Simulation summary

gadolinium-doped Hf0.5Zr0.5O2 in the polar Pca2_1 phase, Gd on 6.25% of cation sites with compensating V_O on 1.56% of O sites, (001) film, -1% biaxial strain, one Hf15Zr15Gd2O63 SQS
functional: r2SCAN+rVV10
remark: not checked against measurements; 4f levels left out
calculated energy band gap (counting any defect levels): 3.79 eV

TiN(111), with a full layer of NH in the places of the next N, reaction N-H* + N-TiCl3* → (N)2TiCl2* + HCl (later ligand exchange; following N-H* + TiCl4 → N-TiCl3* + HCl; the grafted Ti is bonded to one N and two NH of the surface), 0.93 nm² slab cell
functional: rev-vdW-DF2//r2SCAN+rVV10
remark: r2SCAN+rVV10 missed its lab check on barriers
energy barrier measured from an intermediate: 0.55 eV
ΔE‡_rev (referenced to an intermediate): 0.39 eV
overall energy barrier including desorption (largest rise from any state to a later one): 0.85 eV

MnP-type PtGe (space group Pnma), r2SCAN structure, axes b < a < c
functional: r2SCAN + spin-orbit coupling
specific Sharvin conductance, (111) plane: 0.400 ×10¹⁵ S/m²

N in place of O with additional H near the interface of amorphous SiO2 atop amorphous InGaZnO4 in model 2, in the amorphous InGaZnO4, 1.5 Å away from interface 1
functional: HISS
remark: one site in one model; an unsure charge correction; the passivant doesn't stay bonded at the defect; a nearby site is lower; a lower state of another sort isn't counted; includes a wider rearrangement of the stack; its depth differs with its charge; not checked against measurements
detachment energy of hydrogen as a free atom when the Fermi level lies at the valence band edge of amorphous InGaZnO4: 7.12 eV

non-crystalline InGaZnO4, Ga atom (bonded to 4 O; 3.49 Å from the defect) at an O vacancy holding one H (charge +1; as H on metal; the missing O was bonded to 1 Ga and 3 Zn; nearest metals Zn at 1.8 Å, Zn at 1.9 Å, Zn at 2.6 Å, Ga at 3.0 Å and In at 3.4 Å)
functional: r²SCAN
remark: such values missed their lab check; a learned potential made the glass
C_Q(⁷¹Ga): -11.1 MHz
asymmetry η_Q of the quadrupole coupling tensor: 0.84

the first transition state in the aqueous cleavage of the Zr-O bond of Zr(OH)3-OZr(OH)3 (a cluster model of ZrO2) by Cl⁻, 3 further explicit waters, etchant at 1 mol/L, a path on which the metal first binds the new group; at this point: Zr-Cl forms
functional: B3LYP-D4/C-PCM
Zr–O(leaving group) distance: 2.227 Å
magnitude of the unstable-mode frequency: 58 1/cm
incipient Zr–Cl bond length: 3.416 Å
angle of the bond being formed to the leaving-group bond: 63 °

germanium incorporated at one aluminum lattice site in the surface plane of Al-terminated gamma-phase TiAl(110), Miller indices refer to the four-atom cell
functional: rev-vdW-DF2
z(Ge) − z(top atoms of clean surface): -0.16 Å
Δr(Ge) relative to the lattice site: 0.16 Å
closest germanium–aluminum contact distance: 2.63 Å
closest germanium–titanium contact distance: 2.71 Å
q_Bader(Ge): -1.37 e
largest host-lattice atomic displacement u_max: 0.05 Å

dmap adsorbed on Al-terminated θ-CuAl2(001) precovered with 10.9 O per nm², 1.46 nm² cell, dmap: 1-dimethylamino-2-propoxide
functional: optB88-vdW//rev-vdW-DF2
remark: the same calculation in rev-vdW-DF2 missed its lab check on clean surfaces; the surface itself rearranges; the layer rearranges into a lower form than its reference; the layer has a lower arrangement that the search missed; may include a further rebuilding of the surface
formation energy referenced to gas-phase CH4, H2O, NH3 and H2: 1.02 eV
shift in adsorption energy vs. the clean surface (positive if weaker): -0.85 eV

dissociation of adsorbed SiH2OC(CH3)(CHC(CH3)(O)) into adsorbed SiHOC(CH3)(CHC(CH3)(O)) and an adsorbed H atom on the (321) surface of Mo
functional: harmonic transition-state theory on rev-vdW-DF2
remark: this method missed its lab check on barriers
log10 of the forward rate constant in s⁻¹ at 200 °C: 12.3
log10 of the forward rate constant in s⁻¹ at 300 °C: 12.5
log10 of the forward rate constant in s⁻¹ at 400 °C: 12.6
log10 of the reverse rate coefficient in s⁻¹ per surface site at 300 °C, for unit coverages of the reacting species: 8.0

gas-phase dissociative electron attachment e⁻ + HfCl3(OtBu) → HfCl2(OtBu)⁻ + Cl
functional: ωB97M-V//ωB97X-D3(BJ)
remark: not checked against measurements
thermochemical reaction threshold ΔE(0 K): 4.39 eV

baddeleyite-type hafnium oxide, hydrogen–tin defect pair (H(i)–Sn(Hf)), charge -1, C1 symmetry, local vibrational mode: the 3rd highest of 3
functional: PBEsol at r2SCAN's lattice
harmonic frequency: 923 1/cm

CH3CCH2/Co(0001) adsorption system
functional: r2SCAN+rVV10//rev-vdW-DF2
remark: the same calculation in rev-vdW-DF2 missed its lab check; some starts fell apart, so it may be short-lived
formation energy (reference species: CH4(g), H2(g)): 2.68 eV

amorphous ternary oxide containing indium and gallium in a mole ratio of 3 to 1, O atom (bonded to 2 In and 1 Ga at 1.82 to 2.24 Å), defect-free, melt-quenched sample 3
functional: r²SCAN
remark: such values missed their lab check; a learned potential made the glass
nuclear quadrupole coupling constant C_Q of ¹⁷O: 5.37 MHz
asymmetry η_Q of the quadrupole coupling tensor: 0.28

4H-SiC(0001), with one H on each top Si atom, after adsorbing 4.1 HCl per nm², reaction HCl(g) → HCl(surface, split or whole), 0.98 nm² cell
functional: rev-vdW-DF2//r2SCAN+rVV10
remark: r2SCAN+rVV10 missed its lab check on metals; a rebuilt layer, which a real surface needn't reach; on the hexagonally stacked one of this polytype's two terraces
ΔE_r averaged over coverage from 0 to this value: -0.52 eV
average reaction energy from 3.1 per nm² to this coverage: -0.67 eV

gas-phase dissociation (CH2SiH2)2 → C2H7Si2 (SMILES [CH]1[SiH2]C[SiH2]1) + H, parent molecule: 1,3-disilacyclobutane
functional: PBE0-D3(BJ)//ωB97X-D3(BJ)
remark: not checked against measurements
bond cleavage energy at 0 K: 4.05 eV

bare MnO(100), reaction Mn* + 2 Hacac(g) → Mn vacancy holding 2 H + Mn(acac)2(g) at a top Mn atom (originally bonded to 5 O), 1.35 nm² cell
functional: r2SCAN+rVV10
remark: this method missed its lab check on which materials etch
overall reaction energy per removed atom: -0.25 eV

model native oxide of Cu: Cu2O(100), bridging OH coverage 5.6 per nm², reaction O-H* + HfCp(OMe)3 → O-Hf(OMe)3* + CpH (HfCp(OMe)3 = (cyclopentadienyl)trimethoxohafnium), supercell area 1.43 nm², p_gas = 10 Pa
functional: transition-state theory on rev-vdW-DF2//r2SCAN+rVV10
remark: this method missed its lab check on sticking probabilities; with estimated vibrations
log10 of the first-order rate constant for reaction of the adsorbed species, in s⁻¹, at 250 °C: 6.7

OH_Se defect in free-standing single-layer 2H-MoSe2
functional: r2SCAN+rVV10
remark: depends on the cell's size; such values missed their lab check
acceptor ionization energy (-/0): 1.74 eV
acceptor level (-/0) below E_c: -0.17 eV
CTL (0/-1) w.r.t. vacuum: -3.84 eV

gas-phase reaction Al(CH3CH(CH3)O)(CH3)2 + B(OH)(OSiH3)2 → Al(OB(OSiH3)2)(CH3)2 + CH3CH(CH3)OH, second reactant: a molecular model of boron's hydroxyl; surface modeled: silica
functional: collision-limit rate theory on PW6B95-D3(BJ)//ωB97X-D3(BJ)
remark: not checked against measurements; no saddle was found, and the real rate may be far lower; the pair has a much lower bound form, so the molecule may stay on the site instead; the new group bends back onto the metal, which a surface may not allow
log10 of an upper limit on the rate constant (cm³ molecule⁻¹ s⁻¹) at 100 °C in the high-pressure limit: -9.6
log10 of an upper limit on the rate constant (cm³ molecule⁻¹ s⁻¹) at 200 °C in the high-pressure limit: -9.5
log10 of an upper limit on the rate constant (cm³ molecule⁻¹ s⁻¹) at 300 °C in the high-pressure limit: -9.5
log10 of an upper limit on the rate constant (cm³ molecule⁻¹ s⁻¹) at 400 °C in the high-pressure limit: -9.5

In-Ga-Zn oxide (amorphous, 3:1:1 metal atomic ratio), O atom (bonded to 2 In and 2 Zn; 3.83 Å from the defect) at interstitial H (charge +1; as a hydroxyl; nearest metals In at 2.5 Å, Zn at 2.6 Å, In at 2.8 Å, In at 2.8 Å and Zn at 2.8 Å)
functional: r²SCAN
remark: such values missed their lab check; a learned potential made the glass; includes a lasting rearrangement of the glass
nuclear quadrupole coupling constant C_Q of ¹⁷O: 2.69 MHz
asymmetry η_Q of the quadrupole coupling tensor: 0.67

Li adatom on free-standing monolayer InSe
functional: dielectric-dependent range-separated hybrid r2SCAN
preferred charge state when the Fermi level lies at the middle of the band gap: 1 e
highest thermodynamically stable charge state: 1 e
lowest accessible stable charge state q: -1 e

gas-phase reaction TiF4 + H2S → TiF3(SH) + HF
functional: PBE0-D3(BJ)
remark: not checked against measurements; the saddle lies below the separated products; the barrier from the reactants' complex may be much higher
single-step enthalpy of the transition state relative to separated reactants at 298 K: 70.3 kJ/mol
entropy of activation at 298 K and 1 bar (elementary step, from separated reactants): -132 J/(mol K)

CHC adlayer on Si-terminated NiSi2(111), simulation cell of 1.15 nm² in the surface plane
functional: optB88-vdW//rev-vdW-DF2
remark: not checked against measurements; the surface itself rearranges; at best metastable in rev-vdW-DF2; lies above a mixture of thinner and denser layers in rev-vdW-DF2
integral formation energy per adsorbate at 11.3 nm⁻², CH4(g)/H2(g) references: 3.76 eV

adsorbed cyclopentadiene (C5H6) on Ir(211)
functional: detailed balance with unit sticking on r2SCAN+rVV10//rev-vdW-DF2
remark: the same calculation in rev-vdW-DF2 missed its lab check on binding energies
log10 of the thermal desorption rate constant k_des in s⁻¹ at 200 °C: -21.0
log10 of the thermal desorption rate constant k_des in s⁻¹ at 300 °C: -14.2
log10 of the thermal desorption rate constant k_des in s⁻¹ at 400 °C: -9.4